DFT results

Crystal  Case  Functional  Lowest unoccupied level of the slab (after the step, with any gaseous product gone, relative to vacuum) [eV]
α-cristobalite SiO2(101) with 4.9 Si-H per nm²  etch step (*O)3SiH + HF(g) + H2O(g) → (*O)3SiF + H2(g) + H2O(g) (HF replacing H, with H2O as the proton's relay), 1.63 nm² cell  HSE06-D3(BJ)//r2SCAN+rVV10  -0.63